Calculated properties

We ran r2SCAN+rVV10 on HfTaAl2 in Cmmm and found that its near-Fermi-level density of states (DOS, window half-width ≈ 0.2 eV) is 0.520 states/eV per atom and its mean Fermi velocity ⟨vF⟩ is 5.416 10⁵ m/s.